Computed values

surface reaction Ta(NH2)Cl2* → TaCl2* + NH2* on the N termination of ε-phase TaN(10-11); rev-vdW-DF2; Ta-N bond length in the transition state (breaking bond): 3.37 Å; transition-state imaginary-mode wavenumber with immobile slab atoms, sign dropped: 135 cm⁻¹; net QTAIM charge on the adsorbate in the transition state: -0.15 e; ΔZPE‡ (forward): -0.06 eV